Relaxed structures from a DFT study of these cases:
- an O vacancy with added H and OH near the interface of amorphous SiO2 on monolayer MoS2
- an O vacancy near the interface of amorphous SiO2 on monolayer MoS2

They can include metastable forms and reference structures, such as a clean host or a free molecule. Learned potentials proposed many of the starting structures, and made any amorphous part.

A periodic cell (H10Mo16O86S32Si41), relaxed in r2SCAN+rVV10:
185
Lattice="12.6898 0 0 0 10.9897 0 0 0 22.2049" pbc="T T T"
S 5.666 2.65 1.567
S 8.839 2.642 1.569
S 12.007 2.646 1.565
S 2.486 2.654 1.568
S 0.905 5.399 1.57
S 4.075 5.395 1.572
S 7.248 5.392 1.57
S 10.424 5.395 1.565
S 2.497 8.142 1.595
S 5.665 8.145 1.572
S 12 8.139 1.577
S 8.839 8.155 1.576
S 0.901 10.893 1.574
S 4.074 10.892 1.567
S 7.248 10.89 1.571
S 10.422 10.886 1.571
Mo 0.903 1.735 3.127
Mo 4.077 1.737 3.119
Mo 7.25 1.732 3.126
Mo 10.426 1.73 3.128
Mo 2.491 4.482 3.13
Mo 5.662 4.478 3.127
Mo 8.839 4.475 3.121
Mo 12.008 4.478 3.121
Mo 0.9 7.225 3.133
Mo 4.083 7.221 3.132
Mo 7.257 7.227 3.122
Mo 10.417 7.224 3.128
Mo 2.491 9.984 3.134
Mo 5.66 9.98 3.129
Mo 8.833 9.973 3.132
Mo 12.008 9.972 3.13
S 2.492 2.648 4.682
S 5.662 2.648 4.683
S 8.838 2.646 4.684
S 12.01 2.653 4.679
S 0.898 5.393 4.688
S 4.079 5.392 4.688
S 7.254 5.393 4.679
S 10.418 5.388 4.672
S 2.492 8.146 4.687
S 5.673 8.139 4.675
S 8.832 8.139 4.688
S 12.004 8.14 4.689
S 0.901 10.896 4.691
S 4.074 10.908 4.678
S 7.245 10.894 4.688
S 10.419 10.884 4.676
H 4.869 8.671 6.993
H 11.756 6.763 7.147
O 10.891 1.368 7.33
H 10.541 0.471 7.405
O 4.642 9.515 7.394
O 10.93 6.666 7.633
H 1.088 3.014 7.746
O 10.777 3.97 7.716
H 10.203 8.37 7.692
O 9.688 9.191 7.776
H 8.129 2.528 7.885
O 7.221 9.956 8.025
Si 10.339 2.52 8.328
Si 5.672 10.14 8.471
O 5.27 0.7 8.645
O 8.748 2.413 8.609
Si 10.764 5.344 8.583
Si 8.408 9.132 8.764
O 3.095 2.138 8.958
Si 1.527 2.491 9.047
O 7.921 7.627 9.099
O 9.303 5.441 9.257
O 0.691 1.137 9.439
O 5.513 3.151 9.441
Si 4.574 1.846 9.532
O 6.571 5.456 9.478
O 11.979 5.327 9.643
O 11.106 2.432 9.769
Si 7.974 6.189 9.804
O 5.574 9.393 9.898
O 1.215 3.582 10.225
O 4.006 5.113 10.243
O 8.743 9.804 10.19
Si 12.035 1.236 10.344
Si 5.51 4.531 10.274
O 1.646 6.164 10.391
O 11.144 10.867 10.366
Si 0.538 4.999 10.605
O 3.783 7.645 10.651
Si 3.133 6.23 11.01
O 4.492 1.515 11.113
Si 4.564 8.966 11.066
Si 9.686 10.738 11.075
O 9.025 1.228 11.184
O 3.467 10.131 11.314
O 8.047 6.131 11.424
O 12.5 1.557 11.867
O 5.84 4.399 11.862
O 10.502 6.016 11.959
Si 3.765 0.508 12.14
O 9.084 3.701 12.175
O 0.141 5.072 12.193
Si 8.557 2.18 12.4
Si 9.092 5.326 12.353
O 5.465 8.759 12.401
O 0.71 10.122 12.431
O 6.937 2.172 12.465
O 2.372 1.164 12.617
O 3.095 6.012 12.625
O 9.781 10.149 12.592
O 12.47 7.67 12.695
Si 0.827 0.716 12.793
Si 11.84 6.188 12.847
Si 6.022 3.353 13.072
O 4.767 0.1 13.352
Si 0.647 8.829 13.398
O 7.319 10.363 13.509
O 2.163 8.274 13.642
Si 5.798 9.85 13.561
O 4.62 2.84 13.709
O 9.049 1.393 13.755
Si 8.863 10.755 13.804
O 8.846 5.633 13.91
Si 2.74 6.796 13.997
O 0.397 0.935 14.331
O 6.83 3.992 14.334
O 11.391 6.032 14.402
O 0.012 9.348 14.813
O 1.562 6.064 14.866
O 4.101 6.9 14.886
Si 9.896 6.086 15.045
O 5.562 9.136 14.982
Si 4.035 2.915 15.223
O 2.783 3.9 15.223
O 9.333 10.144 15.206
O 9.325 7.525 15.508
Si 0.236 10.808 15.495
O 3.56 1.461 15.73
Si 4.791 8.007 15.84
Si 6.736 3.752 15.934
Si 1.759 4.887 15.968
O 5.161 3.507 16.242
O 9.919 5.055 16.29
Si 9.233 8.94 16.271
O 11.73 0.297 16.431
O 7.567 2.425 16.391
O 0.466 4.006 16.441
O 1.599 10.775 16.36
O 3.632 8.742 16.701
O 7.357 4.987 16.79
Si 2.634 0.887 16.923
O 5.88 7.421 16.911
O 7.845 9.144 17.11
O 10.522 8.959 17.232
O 2.387 5.525 17.328
Si 8.84 4.975 17.494
O 9.57 1.167 17.551
O 1.839 2.092 17.645
Si 11.132 0.89 17.803
Si 8.34 2.165 17.806
Si 0.572 3.102 17.812
O 3.576 0.122 17.986
Si 6.638 8.434 17.954
Si 3.822 9.515 18.116
O 11.929 2.262 18.156
O 8.943 3.589 18.32
O 9.151 6.221 18.45
O 5.416 9.38 18.517
Si 11.13 9.147 18.715
H 6.768 0.863 18.768
O 12.642 8.562 18.753
O 7.328 1.624 18.945
Si 2.074 5.302 18.921
O 0.943 4.123 19.014
O 11.244 10.756 18.978
O 2.702 8.913 19.112
O 7.364 7.843 19.276
H 3.954 4.188 19.405
O 1.506 6.639 19.595
Si 8.859 7.284 19.636
Si 1.299 8.239 19.613
O 3.429 4.926 19.722
O 10.06 8.389 19.689
O 8.848 6.598 21.093
O 0.962 8.798 21.089
H 8.093 6.062 21.354
H 1.648 8.718 21.763

A periodic cell (H10Mo16O86S32Si41), relaxed in r2SCAN+rVV10:
185
Lattice="12.6898 0 0 0 10.9897 0 0 0 22.2049" pbc="T T T"
S 2.525 2.715 1.506
S 5.706 2.71 1.509
S 8.877 2.702 1.513
S 12.045 2.707 1.51
S 0.942 5.46 1.513
S 4.114 5.454 1.516
S 7.285 5.45 1.521
S 10.462 5.455 1.514
S 2.535 8.2 1.54
S 5.703 8.202 1.518
S 8.877 8.213 1.525
S 12.035 8.197 1.527
S 4.112 10.949 1.509
S 7.287 10.948 1.517
S 10.459 10.943 1.518
S 0.938 10.95 1.519
Mo 0.945 1.794 3.068
Mo 4.115 1.796 3.057
Mo 7.288 1.791 3.071
Mo 10.462 1.789 3.072
Mo 2.529 4.541 3.072
Mo 5.699 4.536 3.072
Mo 8.878 4.533 3.07
Mo 12.048 4.54 3.067
Mo 0.937 7.284 3.079
Mo 4.121 7.28 3.077
Mo 7.294 7.286 3.071
Mo 10.454 7.283 3.079
Mo 2.529 10.043 3.078
Mo 5.698 10.039 3.072
Mo 8.869 10.032 3.08
Mo 12.046 10.031 3.078
S 2.535 2.707 4.621
S 5.698 2.704 4.625
S 8.876 2.703 4.63
S 12.049 2.712 4.617
S 4.115 5.45 4.633
S 10.458 5.445 4.622
S 0.939 5.451 4.633
S 7.29 5.45 4.627
S 2.53 8.205 4.632
S 5.708 8.2 4.621
S 8.868 8.198 4.637
S 12.042 8.198 4.639
S 10.455 10.944 4.623
S 0.942 10.957 4.635
S 4.112 10.971 4.619
S 7.281 10.954 4.633
H 4.826 8.753 6.894
H 11.684 6.698 7.149
H 0.347 2.444 7.171
H 10.729 0.467 7.317
O 11.058 1.375 7.338
O 4.608 9.578 7.338
O 1.015 2.966 7.632
O 10.699 3.939 7.733
O 10.869 6.627 7.657
H 10.166 8.337 7.687
O 9.67 9.171 7.775
O 7.187 9.921 8.011
Si 10.37 2.463 8.339
H 8.926 2.237 8.494
Si 5.64 10.124 8.455
Si 10.709 5.306 8.609
O 5.273 0.681 8.709
Si 8.384 9.116 8.754
O 3.094 2.125 9.003
Si 1.519 2.432 9.073
O 7.926 7.607 9.112
O 9.248 5.384 9.296
O 0.71 1.073 9.504
O 5.509 3.141 9.494
O 6.522 5.47 9.524
Si 4.57 1.836 9.576
O 11.93 5.28 9.659
O 11.142 2.413 9.784
Si 7.939 6.179 9.834
O 5.511 9.304 9.839
O 1.2 3.546 10.223
O 8.703 9.822 10.17
Si 5.475 4.526 10.316
O 3.967 5.091 10.279
Si 12.04 1.201 10.38
O 1.598 6.128 10.405
O 11.119 10.852 10.37
Si 0.501 4.95 10.605
O 3.712 7.625 10.698
Si 3.078 6.199 11.038
Si 4.532 8.939 11.052
Si 9.653 10.736 11.064
O 8.994 1.236 11.161
O 4.485 1.511 11.161
O 3.461 10.126 11.304
O 8.021 6.134 11.454
O 12.476 1.517 11.91
O 5.808 4.397 11.906
O 10.48 6.012 11.976
Si 3.75 0.485 12.161
O 9.06 3.694 12.168
O 0.104 5.019 12.196
Si 8.536 2.174 12.4
Si 9.071 5.318 12.368
O 5.468 8.751 12.367
O 6.917 2.164 12.475
O 0.699 10.085 12.462
O 2.355 1.134 12.639
O 9.747 10.141 12.576
O 3.038 5.97 12.652
O 12.472 7.626 12.724
Si 0.816 0.679 12.826
Si 11.826 6.149 12.859
Si 5.998 3.333 13.101
O 4.738 0.057 13.378
Si 0.636 8.793 13.431
O 7.298 10.359 13.505
Si 5.787 9.817 13.552
O 9.039 1.377 13.744
O 4.603 2.809 13.743
O 2.153 8.245 13.683
Si 8.843 10.74 13.801
O 8.828 5.6 13.93
Si 2.716 6.759 14.028
O 0.395 0.9 14.365
O 6.814 3.957 14.365
O 11.378 5.984 14.414
O 12.683 9.314 14.842
O 1.542 6.038 14.911
O 4.09 6.852 14.9
O 5.58 9.067 14.956
Si 9.885 6.05 15.06
O 9.318 10.117 15.195
Si 4.017 2.882 15.257
O 2.774 3.878 15.264
O 9.326 7.497 15.514
Si 0.219 10.774 15.526
O 3.528 1.429 15.755
Si 4.793 7.967 15.835
Si 6.723 3.711 15.964
Si 1.745 4.86 16.011
O 5.15 3.459 16.277
O 9.903 5.019 16.303
Si 9.223 8.916 16.268
O 11.708 0.276 16.448
O 7.56 2.386 16.416
O 1.575 10.738 16.403
O 0.453 3.975 16.479
O 3.643 8.735 16.679
O 7.342 4.947 16.82
O 5.873 7.386 16.916
Si 2.613 0.854 16.955
O 7.832 9.118 17.102
O 10.506 8.945 17.234
O 2.369 5.495 17.373
Si 8.83 4.937 17.513
O 9.552 1.122 17.589
O 1.821 2.058 17.684
Si 11.118 0.858 17.829
Si 8.327 2.129 17.835
Si 0.555 3.069 17.848
O 3.564 0.088 18.011
Si 6.633 8.404 17.954
Si 3.819 9.48 18.11
O 11.909 2.231 18.185
O 8.939 3.553 18.34
O 9.147 6.186 18.462
O 5.411 9.349 18.517
O 12.635 8.518 18.731
Si 11.126 9.112 18.715
H 6.752 0.837 18.804
O 7.31 1.601 18.974
Si 2.051 5.27 18.966
O 11.248 10.718 18.996
O 0.923 4.088 19.053
O 2.701 8.848 19.087
O 7.363 7.818 19.274
H 3.917 4.143 19.478
O 1.477 6.607 19.637
Si 8.855 7.255 19.641
Si 1.288 8.21 19.603
O 10.061 8.353 19.692
O 3.401 4.896 19.774
O 8.838 6.575 21.1
O 0.953 8.823 21.058
H 8.074 6.057 21.371
H 1.642 8.769 21.731

A periodic cell (H10Mo16O86S32Si41, charge +4), relaxed in r2SCAN+rVV10:
185
Lattice="12.6898 0 0 0 10.9897 0 0 0 22.2049" pbc="T T T"
S 10.557 5.35 1.644
S 8.966 8.103 1.65
S 10.555 10.843 1.65
S 2.622 2.609 1.664
S 5.796 2.609 1.661
S 8.967 2.597 1.654
S 12.147 2.603 1.654
S 7.375 5.349 1.659
S 1.044 5.352 1.658
S 4.207 5.356 1.67
S 2.633 8.1 1.67
S 5.792 8.107 1.657
S 12.145 8.098 1.65
S 7.378 10.847 1.659
S 1.047 10.852 1.667
S 4.21 10.851 1.662
Mo 1.033 1.693 3.221
Mo 4.214 1.699 3.214
Mo 7.377 1.685 3.212
Mo 10.562 1.688 3.207
Mo 2.623 4.433 3.222
Mo 5.791 4.439 3.218
Mo 8.971 4.431 3.2
Mo 12.138 4.438 3.206
Mo 1.033 7.184 3.206
Mo 4.22 7.191 3.223
Mo 7.38 7.183 3.2
Mo 10.555 7.185 3.197
Mo 2.63 9.929 3.221
Mo 5.793 9.938 3.219
Mo 8.968 9.924 3.208
Mo 12.142 9.93 3.203
S 10.55 5.354 4.743
S 8.967 8.092 4.749
S 10.556 10.841 4.744
S 2.624 2.605 4.773
S 5.8 2.607 4.771
S 8.973 2.604 4.753
S 12.135 2.606 4.759
S 1.033 5.354 4.766
S 4.211 5.353 4.776
S 7.389 5.353 4.759
S 2.623 8.1 4.77
S 5.809 8.104 4.766
S 12.137 8.099 4.755
S 1.035 10.848 4.768
S 7.389 10.849 4.766
S 4.211 10.859 4.764
O 10.564 1.415 7.303
O 4.513 9.383 7.396
O 1.025 3.156 7.545
H 0.1 3.438 7.499
H 10.399 0.5 7.568
O 11.036 6.701 7.626
H 10.097 8.35 7.618
O 9.539 9.148 7.6
O 10.775 4.006 7.677
H 4.194 8.528 7.702
H 11.919 7.062 7.773
O 7.087 9.91 7.899
Si 10.209 2.609 8.365
Si 5.561 10.109 8.428
O 5.175 0.681 8.515
H 8.765 2.699 8.614
Si 10.762 5.383 8.582
Si 8.294 9.122 8.658
O 3.04 2.163 8.825
Si 1.483 2.522 8.982
O 7.863 7.619 9.05
O 9.273 5.453 9.182
O 0.63 1.168 9.333
Si 4.505 1.839 9.428
O 5.474 3.125 9.362
O 6.558 5.419 9.424
O 11.971 5.334 9.628
O 11.079 2.472 9.73
Si 7.937 6.184 9.769
O 5.523 9.404 9.868
O 8.68 9.871 10.022
O 1.184 3.566 10.196
Si 5.481 4.5 10.21
O 3.986 5.096 10.191
O 11.075 10.904 10.249
Si 12.004 1.25 10.285
O 1.633 6.152 10.356
Si 0.533 4.989 10.598
O 3.771 7.629 10.568
O 4.409 1.491 11.004
Si 3.125 6.217 10.971
Si 4.519 8.951 11.046
Si 9.617 10.761 10.962
O 8.945 1.257 11.074
O 3.411 10.107 11.276
O 8.035 6.131 11.381
O 12.468 1.541 11.803
O 5.828 4.359 11.793
O 10.488 5.979 11.933
Si 3.713 0.499 12.074
O 9.027 3.695 12.121
O 0.129 5.058 12.176
Si 8.511 2.174 12.338
Si 9.066 5.317 12.326
O 5.418 8.747 12.376
O 0.663 10.111 12.38
O 6.89 2.153 12.463
O 9.7 10.139 12.461
O 2.33 1.159 12.572
O 3.098 6.013 12.582
Si 0.785 0.702 12.745
O 12.436 7.655 12.661
Si 11.822 6.173 12.833
Si 5.973 3.355 13.042
O 4.75 0.126 13.268
Si 0.62 8.82 13.352
Si 5.745 9.852 13.527
O 7.278 10.333 13.487
O 2.142 8.272 13.577
O 9.018 1.358 13.668
O 4.567 2.863 13.676
Si 8.831 10.713 13.724
O 8.827 5.61 13.889
Si 2.718 6.8 13.95
O 0.348 0.931 14.28
O 6.791 4.008 14.293
O 11.371 6.009 14.385
O 1.529 6.069 14.808
O 12.682 9.337 14.772
O 4.067 6.899 14.856
Si 9.882 6.06 15.031
O 5.465 9.179 14.957
O 9.355 10.101 15.106
Si 3.997 2.931 15.197
O 2.746 3.912 15.235
Si 0.21 10.799 15.443
O 9.306 7.495 15.499
O 3.543 1.474 15.716
Si 4.741 8.012 15.81
Si 6.706 3.772 15.896
Si 1.709 4.92 15.938
O 5.133 3.526 16.21
Si 9.217 8.936 16.215
O 7.519 2.423 16.338
O 9.898 5.04 16.286
O 1.58 10.786 16.3
O 11.715 0.277 16.404
O 0.424 4.025 16.411
O 3.58 8.716 16.699
O 7.335 4.989 16.766
Si 2.597 0.897 16.894
O 5.86 7.444 16.86
O 7.824 9.175 17.036
O 10.496 8.954 17.2
O 2.308 5.585 17.303
O 9.537 1.153 17.478
Si 8.812 4.955 17.484
O 1.787 2.095 17.614
Si 8.299 2.141 17.747
Si 11.102 0.898 17.752
Si 0.526 3.112 17.774
Si 6.621 8.466 17.89
O 3.523 0.122 17.968
O 11.882 2.271 18.121
Si 3.793 9.517 18.09
O 8.889 3.556 18.296
O 9.126 6.169 18.485
O 5.393 9.401 18.472
H 6.695 0.832 18.64
Si 11.097 9.155 18.681
O 12.627 8.61 18.776
O 7.288 1.556 18.868
Si 2.014 5.325 18.887
O 11.193 10.769 18.947
O 0.893 4.136 18.985
O 2.674 8.931 19.115
H 4.031 4.422 19.187
O 7.36 7.877 19.21
O 1.438 6.639 19.628
Si 8.833 7.3 19.599
Si 1.287 8.24 19.617
O 3.377 4.932 19.673
O 10.043 8.394 19.675
H 8.203 5.873 21.148
O 8.768 6.65 21.096
O 1.06 8.716 21.173
H 1.062 9.672 21.28

A periodic cell (H10Mo16O86S32Si41), relaxed in r2SCAN+rVV10:
185
Lattice="12.6898 0 0 0 10.9897 0 0 0 22.2049" pbc="T T T"
S 2.42 2.742 1.524
S 5.602 2.736 1.523
S 8.773 2.729 1.526
S 11.942 2.733 1.522
S 0.839 5.487 1.529
S 4.01 5.481 1.53
S 7.183 5.477 1.53
S 10.361 5.48 1.528
S 5.599 8.229 1.531
S 8.773 8.239 1.535
S 11.934 8.225 1.537
S 0.833 10.978 1.531
S 4.007 10.978 1.523
S 7.182 10.976 1.528
S 10.355 10.971 1.53
S 2.432 8.227 1.557
Mo 0.837 1.821 3.083
Mo 4.011 1.824 3.073
Mo 7.185 1.818 3.084
Mo 10.359 1.818 3.084
Mo 2.425 4.569 3.087
Mo 5.596 4.564 3.085
Mo 8.774 4.559 3.081
Mo 11.943 4.564 3.08
Mo 0.833 7.311 3.094
Mo 4.017 7.307 3.091
Mo 7.191 7.312 3.082
Mo 10.352 7.31 3.089
Mo 2.424 10.072 3.09
Mo 5.594 10.067 3.084
Mo 8.764 10.059 3.09
Mo 11.942 10.058 3.09
S 4.008 0.007 4.631
S 2.427 2.734 4.638
S 5.596 2.733 4.64
S 8.774 2.731 4.644
S 11.945 2.739 4.635
S 0.833 5.478 4.648
S 4.013 5.477 4.647
S 7.188 5.477 4.638
S 10.353 5.472 4.634
S 2.427 8.233 4.646
S 5.606 8.226 4.632
S 8.765 8.225 4.647
S 0.836 10.984 4.648
S 7.178 10.981 4.646
S 10.349 10.972 4.633
S 11.937 8.226 4.65
H 4.789 8.853 6.837
H 11.693 6.66 7.111
H 10.708 0.463 7.264
O 11.118 1.337 7.297
O 4.602 9.655 7.336
O 10.778 3.918 7.711
O 10.912 6.606 7.671
H 10.214 8.332 7.676
H 1.146 2.926 7.772
O 9.713 9.163 7.753
O 7.204 9.863 7.97
Si 10.448 2.43 8.286
O 8.86 2.163 8.43
Si 5.676 10.11 8.45
Si 10.755 5.272 8.605
Si 8.424 9.105 8.724
O 5.378 0.669 8.782
O 3.161 2.089 9
Si 1.587 2.423 9.079
O 8.011 7.594 9.118
H 8.529 1.986 9.318
O 9.299 5.348 9.301
O 0.769 1.059 9.487
O 5.559 3.149 9.507
O 6.57 5.477 9.528
Si 4.636 1.833 9.6
O 11.199 2.393 9.747
O 11.973 5.24 9.664
Si 8 6.163 9.831
O 5.536 9.24 9.805
O 8.714 9.857 10.125
O 1.247 3.521 10.245
Si 5.521 4.539 10.321
O 4.015 5.111 10.277
Si 12.089 1.183 10.35
O 1.63 6.105 10.413
O 11.149 10.845 10.354
Si 0.538 4.925 10.621
O 3.701 7.641 10.732
Si 3.107 6.196 11.049
Si 4.563 8.94 11.039
Si 9.68 10.737 11.035
O 9.012 1.246 11.146
O 4.528 1.55 11.192
O 3.524 10.158 11.273
O 8.074 6.121 11.453
O 12.513 1.496 11.886
O 5.847 4.406 11.912
O 10.53 6.012 11.983
Si 3.791 0.498 12.164
O 9.118 3.687 12.17
O 0.142 4.999 12.212
Si 8.579 2.177 12.412
Si 9.124 5.314 12.37
O 5.506 8.762 12.351
O 6.963 2.177 12.487
O 0.748 10.072 12.455
O 9.762 10.136 12.543
O 2.388 1.132 12.639
O 3.071 5.95 12.661
O 12.527 7.612 12.727
Si 0.85 0.669 12.813
Si 11.873 6.14 12.87
Si 6.035 3.345 13.109
O 4.765 0.054 13.386
Si 0.687 8.784 13.43
Si 5.818 9.815 13.547
O 7.327 10.366 13.503
O 9.092 1.364 13.735
O 2.204 8.238 13.685
O 4.644 2.815 13.754
Si 8.877 10.727 13.785
O 8.876 5.586 13.932
Si 2.755 6.748 14.033
O 0.415 0.893 14.348
O 6.851 3.97 14.373
O 11.421 5.982 14.425
O 0.036 9.308 14.836
O 1.578 6.037 14.919
O 4.13 6.837 14.903
O 5.617 9.053 14.945
Si 9.926 6.041 15.068
O 9.363 10.097 15.171
Si 4.058 2.888 15.269
O 2.812 3.88 15.276
O 9.357 7.484 15.52
Si 0.256 10.771 15.515
O 3.575 1.434 15.766
Si 4.831 7.959 15.832
Si 6.762 3.718 15.971
Si 1.78 4.86 16.02
O 5.19 3.469 16.287
O 9.945 5.011 16.312
Si 9.256 8.91 16.26
O 11.748 0.269 16.444
O 7.598 2.389 16.412
O 1.617 10.742 16.384
O 0.488 3.972 16.483
O 3.681 8.73 16.674
O 7.386 4.948 16.83
O 5.913 7.382 16.913
Si 2.65 0.853 16.955
O 7.863 9.124 17.087
O 10.535 8.945 17.23
O 2.399 5.496 17.384
Si 8.874 4.93 17.524
O 9.589 1.113 17.575
O 1.854 2.052 17.686
Si 11.155 0.851 17.822
Si 8.365 2.12 17.829
Si 0.588 3.064 17.851
Si 6.67 8.405 17.946
O 3.592 0.079 18.012
Si 3.852 9.472 18.108
O 11.942 2.225 18.181
O 8.978 3.54 18.343
O 9.193 6.172 18.479
O 5.446 9.345 18.512
O 12.672 8.514 18.708
Si 11.163 9.108 18.708
H 6.787 0.825 18.792
O 7.347 1.586 18.965
Si 2.078 5.267 18.977
O 11.284 10.713 18.991
O 0.954 4.081 19.058
O 2.735 8.833 19.082
O 7.408 7.82 19.261
H 3.933 4.131 19.51
O 1.499 6.604 19.645
Si 8.894 7.254 19.645
Si 1.315 8.208 19.597
O 10.104 8.347 19.689
O 3.426 4.897 19.789
O 0.962 8.835 21.04
O 8.858 6.591 21.11
H 8.08 6.098 21.387
H 1.622 8.759 21.74

A periodic cell (H10Mo16O86S32Si41), relaxed in r2SCAN+rVV10:
185
Lattice="12.6898 0 0 0 10.9897 0 0 0 22.2049" pbc="T T T"
S 2.379 2.696 1.536
S 5.56 2.689 1.533
S 8.731 2.683 1.537
S 11.897 2.688 1.533
S 0.796 5.44 1.539
S 3.968 5.436 1.538
S 7.144 5.432 1.538
S 10.319 5.434 1.539
S 5.558 8.183 1.54
S 8.732 8.195 1.546
S 11.893 8.178 1.544
S 0.792 10.932 1.539
S 3.967 10.931 1.532
S 7.141 10.93 1.539
S 10.312 10.925 1.539
S 2.391 8.181 1.567
Mo 0.791 1.773 3.09
Mo 3.972 1.775 3.084
Mo 7.143 1.772 3.094
Mo 10.317 1.77 3.095
Mo 2.382 4.527 3.097
Mo 5.554 4.518 3.093
Mo 8.733 4.514 3.092
Mo 11.901 4.518 3.093
Mo 0.792 7.266 3.102
Mo 3.977 7.261 3.101
Mo 7.151 7.267 3.091
Mo 10.311 7.265 3.099
Mo 2.383 10.025 3.1
Mo 5.553 10.02 3.095
Mo 8.724 10.013 3.101
Mo 11.9 10.012 3.098
S 2.384 2.687 4.639
S 5.556 2.687 4.649
S 11.9 2.691 4.647
S 7.146 5.432 4.647
S 10.311 5.428 4.647
S 5.566 8.179 4.641
S 3.967 10.947 4.643
S 10.31 10.925 4.644
S 8.731 2.685 4.654
S 0.791 5.435 4.659
S 3.972 5.431 4.656
S 2.386 8.187 4.656
S 8.724 8.179 4.658
S 11.895 8.182 4.658
S 0.793 10.936 4.656
S 7.136 10.935 4.656
H 1.433 2.842 6.895
H 4.851 8.789 6.904
H 11.792 6.701 7.194
O 10.916 1.309 7.342
O 4.663 9.624 7.343
H 10.547 0.419 7.403
O 1.106 3.182 7.736
O 10.747 3.938 7.716
O 10.958 6.624 7.669
H 10.24 8.348 7.681
O 9.727 9.172 7.757
O 7.251 9.922 8.008
Si 10.379 2.475 8.338
Si 5.708 10.136 8.463
H 8.93 2.36 8.57
Si 10.776 5.293 8.607
O 5.367 0.696 8.735
Si 8.45 9.118 8.749
O 3.162 2.103 9.007
Si 1.602 2.484 9.107
O 7.994 7.613 9.111
O 9.315 5.391 9.293
O 0.771 1.117 9.467
O 5.562 3.164 9.49
O 6.584 5.484 9.519
Si 4.643 1.847 9.588
O 11.986 5.253 9.673
O 11.192 2.421 9.763
Si 8.006 6.183 9.831
O 5.572 9.298 9.835
O 8.776 9.83 10.159
Si 12.102 1.218 10.349
O 1.264 3.543 10.297
Si 5.531 4.548 10.312
O 4.025 5.12 10.27
O 1.645 6.134 10.41
O 11.188 10.862 10.357
Si 0.553 4.955 10.632
O 3.742 7.652 10.694
Si 3.128 6.218 11.035
Si 4.582 8.954 11.046
Si 9.724 10.747 11.055
O 9.056 1.243 11.155
O 4.553 1.541 11.175
O 3.528 10.158 11.288
O 8.08 6.136 11.451
O 12.537 1.527 11.884
O 5.859 4.413 11.902
O 10.536 6.031 11.982
Si 3.81 0.507 12.162
O 9.128 3.702 12.166
O 0.157 5.042 12.222
Si 8.597 2.183 12.392
Si 9.132 5.326 12.367
O 5.509 8.759 12.366
O 6.978 2.183 12.465
O 0.762 10.101 12.452
O 2.412 1.152 12.635
O 3.098 5.987 12.649
O 9.81 10.151 12.568
O 12.524 7.65 12.72
Si 0.871 0.697 12.81
Si 11.877 6.176 12.87
Si 6.054 3.348 13.094
O 4.791 0.067 13.38
Si 0.694 8.813 13.424
Si 5.84 9.825 13.547
O 7.352 10.363 13.486
O 9.091 1.384 13.737
O 4.66 2.821 13.739
O 2.209 8.261 13.677
Si 8.896 10.747 13.787
O 8.883 5.604 13.929
Si 2.77 6.775 14.024
O 0.44 0.92 14.348
O 6.867 3.972 14.36
O 11.425 6.024 14.426
O 0.048 9.336 14.833
O 1.593 6.055 14.904
O 4.14 6.868 14.901
O 5.636 9.078 14.955
Si 9.928 6.07 15.064
O 9.362 10.127 15.186
Si 4.071 2.9 15.251
O 2.827 3.896 15.256
O 9.348 7.508 15.518
Si 0.268 10.797 15.512
O 3.581 1.448 15.752
Si 4.843 7.984 15.835
Si 6.774 3.728 15.958
Si 1.796 4.876 16.002
O 5.201 3.479 16.272
O 9.954 5.039 16.309
Si 9.258 8.932 16.264
O 11.752 0.293 16.434
O 7.609 2.402 16.411
O 1.62 10.766 16.394
O 0.503 3.99 16.468
O 3.692 8.755 16.676
O 7.393 4.963 16.816
O 5.919 7.404 16.921
Si 2.661 0.876 16.95
O 7.871 9.145 17.102
O 10.543 8.958 17.227
O 2.416 5.512 17.367
Si 8.877 4.952 17.515
O 9.601 1.137 17.584
O 1.874 2.082 17.681
Si 11.167 0.871 17.817
Si 8.375 2.143 17.83
Si 0.602 3.087 17.839
O 3.607 0.107 18.008
Si 6.676 8.426 17.956
Si 3.861 9.499 18.109
O 11.96 2.244 18.175
O 8.985 3.566 18.34
O 9.188 6.197 18.47
O 5.451 9.367 18.522
O 12.678 8.525 18.709
Si 11.171 9.125 18.704
H 6.792 0.854 18.789
O 7.357 1.611 18.967
O 0.963 4.109 19.044
Si 2.096 5.286 18.958
O 11.3 10.73 18.983
O 2.738 8.87 19.084
O 7.41 7.842 19.274
H 3.964 4.16 19.457
O 1.527 6.624 19.634
Si 8.9 7.274 19.643
Si 1.325 8.226 19.593
O 10.11 8.368 19.688
O 3.445 4.906 19.766
O 0.965 8.837 21.043
O 8.873 6.601 21.105
H 8.104 6.085 21.366
H 1.624 8.751 21.742
